Computed values

* 6H-silicon carbide (P63mc), P63mc configuration 2 prior to optimization: rev-vdW-DF2 formation energy per atom -0.3 eV atom⁻¹ [expt.: formation enthalpy = -65.2 kJ/mol, or -0.338 eV/atom (6H, 298 K)]
* TiWAl6 (C2/m): optB88-vdW formation energy per atom -0.3 eV atom⁻¹
* SnSi4C5 (P3m1): DFT-r2SCAN formation energy per atom 0.0 eV atom⁻¹
* AgBiSCl2 (Cmcm): DFT-r2SCAN (remark: doubtful: it includes the strain energy of another functional's geometry) formation energy per atom -0.8 eV atom⁻¹
* ZrMoTi2O8 (C222): DFT-PBE formation energy per atom -2.8 eV atom⁻¹
* cadmium bromide (P-3m1): DFT (LDA) formation energy per atom -1.4 eV atom⁻¹ [expt.: CdBr2 (R-3m): formation enthalpy = -314.4 kJ/mol (293 K)]
* Cu4In3AlO8 (P2/m): revPBE (remark: doubtful: it includes the strain energy of another functional's geometry) formation energy per atom -1.2 eV atom⁻¹
* Fe3In (Pm-3m): DFT-PBE formation energy per atom 0.2 eV atom⁻¹
* TiNi4Al (F-43m): MACE-MPA-0 (machine-learned potential) formation energy per atom -0.4 eV atom⁻¹
* GeSi3C3Sn (P3m1): rVV10 formation energy per atom 0.0 eV atom⁻¹
* FeHI (P63/mmc): DFT (LDA) (remark: not the ground state) formation energy per atom 0.1 eV atom⁻¹
* Ta2Br (C2/m): DFT-PBEsol formation energy per atom 0.1 eV atom⁻¹